{"compound": "gas-phase protolysis Ir(MeCp)(chd) + CH3OH → Ir(CH3O)(chd) + MeCpH", "system": "MeCpH: 1-methylcyclopentadiene, chd: 1,3-cyclohexadiene", "method": "ωB97M-V//ωB97X-D3(BJ)", "remark": "this method missed its lab check on transition metals' reaction enthalpies", "ΔH_rxn at 298 K [kJ/mol]": 179.7, "ΔG_rxn (100 °C, 1 bar) [kJ/mol]": 168.6, "ΔG_rxn (200 °C, 1 bar) [kJ/mol]": 166.1, "ΔG_rxn (300 °C, 1 bar) [kJ/mol]": 163.7, "ΔG_rxn (400 °C, 1 bar) [kJ/mol]": 161.4}
{"compound": "amorphous InGaZnO4 of low density (4.75 g/cm³)", "system": "Ga atom (bonded to 5 O at 1.83 to 2.15 Å), defect-free, quenched sample 7", "method": "DFT (r2SCAN)", "remark": "such values missed their lab check; a learned potential made the glass", "quadrupole interaction constant C_Q of the ⁷¹Ga nucleus [MHz]": 10.6, "quadrupolar asymmetry parameter ηQ": 0.55}
{"compound": "beta-Ga2O3", "space_group": "C2/m", "system": "Ge incorporated on the Ga sublattice paired with a missing Ga atom, charge 0, spin 1, on the Ga site with 4 O at a mean 1.84 Å and the Ga site with 4 O at a mean 1.84 Å, about C2h symmetry, nucleus: O with 4 Ga at 1.88 to 2.10 Å, 2.74 Å from the atom with the most spin, mean of 4 alike", "method": "hybrid DFT (HSE06)", "¹⁷O A-tensor eigenvalue of smallest magnitude [MHz]": 0.16, "¹⁷O principal hyperfine coupling constant (middle by magnitude) [MHz]": 0.18, "¹⁷O HFC principal value Aii (greatest in magnitude) [MHz]": -6.87, "core-polarization contribution to the ¹⁷O isotropic hyperfine coupling constant [MHz]": 1.82}
{"compound": "hydrogenated amorphous silicon carbide (SiC:H) with 42% H (modelled as Si40C44H60)", "system": "reaction Si-Si + NH3 → Si-NH2 + H-Si of one molecule with one Si-Si bond, at one 2.33 Å bond picked as typical, with the attacked Si bonded to 1 H, 1 C and 2 Si, and the leaving Si to 3 C and 1 Si at angles of 99°, 103° and 114° to the bond", "method": "r²SCAN+rVV10", "remark": "this method missed its lab check on reaction energies; the glass is a bond-switching model; other bonds change too", "ΔEr with respect to the isolated gas molecule and the empty glass host (exothermic if < 0) [eV]": 1.49}
{"compound": "AlN", "space_group": "P63mc", "system": "ordered alloy with As on 1 of 8 N sites, wurtzite structure, neutral Al8N7As cell of symmetry P3m1, in tension along [0001], other stresses relaxed", "method": "DFT (PBEsol)", "true stress at 11.2% elongation [GPa]": 26.9, "true stress at 11.9% elongation [GPa]": 27.2, "true stress at 12.2% elongation [GPa]": 27.2}
{"compound": "ScCd3", "space_group": "P63/mmc", "system": "crystal structure from r2SCAN", "method": "hybrid DFT (HSE06)", "mean Fermi velocity vF [×10⁵ m/s]": 6.87}
{"compound": "paired Y_Hf and V_O at the 180° DW on (010) in o-Hf0.5Zr0.5O2 (Pca2_1)", "system": "tetragonal distortion pattern retained, polar layers in registry, alternating cation planes along [001], q = +1, defect pair at fractional coordinates (0, 0, 0) and (0.25, -0.25, -0.25) of the nonpolar parent, 3-coordinate O site, 53 Å² of wall per pair, wall migration without oxygen leaving its cation tetrahedron", "method": "HSE06 on r²SCAN+rVV10 geometries", "remark": "not checked against measurements", "energy barrier for moving the defect-free domain wall over the same wall area [eV]": 0.145}
{"compound": "*SiI2 → *SiI + *I on CoSi2(111) (Si-terminated)", "method": "r²SCAN+rVV10//rev-vdW-DF2", "remark": "the same calculation in rev-vdW-DF2 missed its lab check", "Ea from the adsorbed reactant [eV]": 0.15, "energy of the activated complex relative to the reactant in the gas phase [eV]": -2.76}
{"compound": "rock salt-type AlN:Ga (8.33% of cations)", "system": "zero pressure, one Al44Ga4N48 SQS", "method": "DFT (PBEsol)", "remark": "the same calculation in HSE06 missed its lab check", "calculated band gap Eg (counting any defect levels) [eV]": 3.7}
{"compound": "amorphous SiO2 with 4.1 OH per nm²", "system": "etch step (*O)3SiF + HCOOH(g) → (*O)2SiF(OCHO) + *OH (HCOOH breaking the Si-O back bond), at the Si that starts bonded to F at 1.59, O at 1.60, O at 1.61 and O at 1.63 Å, whose 1.63 Å bond breaks, 1.45 nm² cell", "method": "transition-state theory on HSE06-D3(BJ)//r²SCAN+rVV10", "remark": "r2SCAN+rVV10 missed its lab check on barriers; one patch of a glass that a learned potential made; one site of one small amorphous model; the reference surface relaxed to a lower form; the surface is metastable, as it has a lower form", "log₁₀[r(1 Torr, 250 °C)/s⁻¹] for reaction from the gas phase (r per free site)": -4.3, "log₁₀[r(1 Torr, 600 °C)/s⁻¹] for reaction from the gas phase (r per free site)": -2.3, "log10 of the rate constant in s⁻¹ for reaction from the adsorbed state at 25 °C": -9.0, "log10 of the rate constant in s⁻¹ for reaction from the adsorbed state at 250 °C": -0.1, "log10 of the rate constant in s⁻¹ for reaction from the adsorbed state at 600 °C": 4.5}
{"compound": "decomposition of surface-bound RuO4 to surface-bound RuO3 and O on Ru(0001) with 5.9 coadsorbed NH per nm²", "system": "periodic surface cell of 1.02 square nanometres", "method": "harmonic transition-state theory on r²SCAN+rVV10//rev-vdW-DF2", "remark": "the same calculation in rev-vdW-DF2 missed its lab check on clean surfaces' barriers; may be too fast, as any rise to the separated fragments isn't counted", "log10 of the reactive sticking probability at 300 °C, assuming no blocking by the layer": 0.0}
{"compound": "gaseous [Sr(OiPr)2]2", "method": "PBE0-D3(BJ)", "closest Sr-O separation between the central atom and its ligands [Å]": 2.187, "longest Sr-O bond length, centre to ligand [Å]": 2.517, "IAO atomic charge at the Sr centre [e]": 1.83, "atoms-in-molecules (AIM) charge of the central Sr atom [e]": 1.64, "internuclear distance between the central atoms [Å]": 3.257}
{"compound": "bare RuAl (110) substrate", "system": "surface Al atom (bonded to 6 Ru and 4 Al, and to Ga of the adsorbate; 0.1 Å below the adsorbate-free surface's top heavy atom; one of 2 alike) beside reacted GaEt3 (split into C2H5Ga (on Al and Ru) and 2 × C2H5 (on Ru)), θ = 1.00 nm⁻²", "method": "r²SCAN ΔSCF on r²SCAN+rVV10 geometries", "remark": "its lab check passed, but had no case like this; other products may be lower", "Al 2p3/2 binding energy shift relative to the substrate peak [eV]": 0.73, "Al 2p3/2 core-level shift excluding final-state screening, relative to the same line of the substrate [eV]": 0.79, "core-hole screening contribution to the Al 2p3/2 BE shift relative to the substrate signal [eV]": -0.06}
{"compound": "amorphous Ta2O5 with 4.7 OH per nm²", "system": "reaction Ru(tmm)(CO)3 → Ru(tmm)(CO)2* + CO (Ru(tmm)(CO)3 = tricarbonyl(trimethylenemethane)ruthenium) at a full inhibitor layer of trimethoxy(propyl)silane (bound by Si(nPr)(OMe)3 + H* → SiC5H13O2* + CH4O; 1.6 per nm²), 1.27 nm² cell", "method": "HSE06-D3(BJ)//r²SCAN+rVV10", "remark": "not checked against measurements; an unconfirmed saddle; one patch of a glass that a learned potential made; the slab has a lower form", "transition-state level, with the zero of energy at the separated reactants [eV]": 1.04, "transition-state energy relative to the adsorbed state [eV]": 1.78, "transition-state energy difference between the inhibited and uninhibited surfaces (inhibited − uninhibited, each at its best site) [eV]": 0.39}
{"compound": "Si(100)-(2×1) with the dangling bond of every dimer atom saturated by one H", "system": "O atom (in O2S; bonded to S, and to Si of the surface) of reacted SO2 (inserted into a surface Si-Si bond), θ = 0.85 nm⁻²", "method": "PBEsol ΔSCF on r²SCAN+rVV10 geometries", "remark": "not checked against measurements; other products may be lower", "O 1s CLS vs. S-bonded O in gas-phase SO2 [eV]": -3.58}
{"compound": "the reaction MoH2(Cp)* → MoH2* + (Cp)* on Mo(321)", "method": "r²SCAN+rVV10//rev-vdW-DF2", "remark": "the same calculation in rev-vdW-DF2 missed its lab check; the barrier may be far too high, as the path may not begin at the reactant's lowest pose; DFT didn't follow the whole path", "Ea from the adsorbed reactant [eV]": 1.48}
{"compound": "atomic F adsorbed on TiN(111), with a full layer of F in the places of the next N", "system": "coverage 1.08 per nm²", "method": "vdW-DF2", "remark": "an idealized termination; a bond of the surface opens", "shortest adsorbate–surface F–Ti distance [Å]": 2.06}
{"compound": "reaction ZrI4* → ZrI3* + I* on Si-terminated ZrSi2(021) (axes c < a < b)", "method": "RPBE//rev-vdW-DF2", "Ea from the adsorbed reactant [eV]": 0.35, "energy of the activated complex relative to the reactant in the gas phase [eV]": -0.26}
{"compound": "hydroxylated monoclinic HfO2(-111) with terminal and bridging OH coverages of 2.3 and 2.3 per nm², in which 1.5 OH per nm² have been replaced by Cl", "system": "reaction OH(surface) + 1/2 Cl2(g) → Cl(surface) + 1/2 O2(g) + 1/2 H2(g), in-plane supercell area: 1.31 nm2", "method": "RPBE//r²SCAN+rVV10", "remark": "not checked against measurements", "integral reaction energy at this coverage, averaged from zero coverage [eV]": 1.11}
{"compound": "pristine W(110)", "system": "isopropoxodimethylaluminium adsorbed, 1.13 nm² periodic slab model", "method": "r²SCAN+rVV10", "Δμz of the cell on adsorption, with z along the outward normal and positive meaning positive end outward [e Å]": 0.53, "work function change upon adsorption [eV]": -0.86, "ZPE correction to the adsorption energy [eV]": 0.00, "harmonic adsorption entropy at 250 °C and 1 bar [J/(mol K)]": -227}
{"compound": "wurtzite GaN", "system": "Cl incorporated on the N sublattice, charge +2, atom: N with 4 Ga at 1.89 to 1.97 Å, 3.3 Å from the defect", "method": "r²SCAN ΔSCF", "remark": "such values missed their lab check", "N 1s binding energy shift with respect to the pristine bulk [eV]": 0.93, "initial-state N 1s binding-energy shift with respect to the pristine crystal [eV]": 0.94, "final-state term of the N 1s CLS (referenced to the defect-free bulk) [eV]": -0.01}
{"compound": "the reactant complex of the gas-phase ligand exchange RhCl3 + BH3 → RhHCl2 + BH2Cl", "system": "singlet", "method": "ωB97M-V//ωB97X-D3(BJ)", "remark": "not checked against measurements; a ground state's spin is unsure", "enthalpy change from the free reactants at 298 K [kJ/mol]": -71.4}
{"compound": "gaseous SiH2FCl⁻", "system": "doublet, anion of: chlorofluorosilane", "method": "ωB97X-D3(BJ)", "remark": "the ion is at best metastable", "Hirshfeld spin population on the F atom": 0.09, "Hirshfeld spin population on the Cl atom": 0.16}
{"compound": "w-GaN:Nd with Nd at 16.7% of cation sites", "system": "zero pressure, one Ga40Nd8N48 SQS", "method": "hybrid DFT (HSE06)", "remark": "this method missed its lab check; 4f levels left out", "calculated band gap Eg (counting any defect levels) [eV]": 2.8}